Calculated properties

crystal  space group  case  functional  remark  result
Al$_3$Te$_2$Se$_2$  C2/m, monoclinic  -  r2SCAN meta-GGA  -  crystal density 4.950 g cm⁻³; mean NN distance 2.610 Å; cell length a 12.75 Å; lattice parameter b 3.855 Å; length of lattice vector c 6.822 Å; angle β between the conventional lattice vectors a and c 98.58 degrees
CoRh$_6$Pd  P4/mmm, tetragonal  -  r2SCAN meta-GGA  doubtful  formation energy from the elements 0.07 eV atom⁻¹
Zr$_3$W$_2$  I4/mmm, tetragonal  +0.8% strain applied along the [001] axis  OFR2  -  cell volume per atom 19.4 Å³ per atom
TaRuCu$_3$Pt  Cm, monoclinic  33% unlike-species pairs, Cm ordering  DFT (PBEsol)  -  cell volume per atom 13.4 Å³ per atom
C$_{20}$H$_{28}$Br$_2$O$_4$  P2$_1$/c, monoclinic  -  rVV10  -  B$_0$ 13 GPa
C$_{10}$H$_{12}$As$_2$O$_8$S$_2$  P$\bar{1}$, triclinic  -  rVV10  -  formation energy from the elements -0.41 eV atom⁻¹
Ga$_8$N$_2$AsP$_3$Sb$_2$  C2, monoclinic  -  DFT-LDA  doubtful: it includes the strain energy of another functional's geometry  formation energy from the elements -0.27 eV atom⁻¹
monoclinic scandium oxyfluoride  -  -  DFT (PBEsol)  doubtful  direction-averaged hole mass m$_h$ (harmonic mean) 1.659 m₀